We ran ωB97M-V/SMD//B3LYP-D4 on the initial intermediate in aqueous-phase In–P bond breaking by HF in the In(OH)₂(H₂O)–PH₂ cluster model of InP (1 further explicit water, etchant at 1 mol/L, a path on which the metal first binds the new group; at this point: with the bond whole and no new group other than water on the metal) and found that its Wiberg index of the scissile In–P bond to the leaving group is 0.48, its IAO-derived charge of the indium center is 1.52 e and its IAO charge on the leaving P is 0.21 e.

When the second transition state in the aqueous oxidation of the In-P bond of In(OH)₂(H₂O)-PH₂ (a cluster model of InP) by H₂O₂ (6 further explicit waters, etchant at 1 mol/L, multistep oxidation; at this point: P-O forms, In-P breaks and O-O breaks) is calculated with ωB97M-V/SMD//B3LYP-D4 (remark: probably too high, as this functional overestimates saddles with a long O-O bond), the Wiberg index of the scissile In–P bond to the leaving group is 0.58, the IAO-derived charge of the indium center is 1.40 e and the IAO charge on the leaving P is -0.17 e.

When the intermediate (INT) along the aqueous-phase pathway for In–P bond breaking by the OH⁻ anion in the In(OH)₂(H₂O)-PH₂ cluster model of InP (2 further explicit waters, etchant at 1 mol/L, hydrolysis; at this point: with the bond broken and no new group other than water on the metal) is calculated with ωB97M-V/SMD//B3LYP-D4, the Wiberg index of the scissile In–P bond to the leaving group is 0.04, the IAO-derived charge of the indium center is 1.57 e and the IAO charge on the leaving P is -0.68 e.